amorphous form of InGaZnO₄, O atom (neighbours Ga at 1.83 Å (which has 4 O), Ga at 1.92 Å (4 O), Zn at 2.12 Å (5 O)), defect-free, quenched sample 2, 1 eV broadening, energy scale calibrated to ZnO's measured peak by LAK with a full core hole on r²SCAN geometries (remark: not checked against measurements; a learned potential made the glass) → O K-edge XANES peak height (absolute cross section, peak 1 of 3) 1.13 Mb, O K-edge XAS peak cross-section (peak 2 of 3) 0.75 Mb, O K-edge XANES intensity at the top of peak 3 of 3 (as a cross section) 0.35 Mb